rev-vdW-DF2 predicts that a two-dimensional crystal of cadmium chloride (CdCl₂) (parallel-stacked bilayer, Cl on top of Cl) has an interlayer binding energy of the bilayer of 0.113 J m⁻².
PBE gives monoclinic hafnium titanium silicide (HfTiSi₂) (space group P2₁/m) (remark: doubtful: it includes the strain energy of another functional's geometry) a formation energy per atom of -0.78 eV/atom.
vdW-DF-cx predicts that a two-dimensional crystal of SSeW (180°-twisted bilayer with S in the hollow position) has a calculated minimum direct band gap of 1.298 eV.
HSE06 gives a sheet of PtSSe (two layers, parallel, Se over S) a calculated minimum direct band gap of 1.647 eV.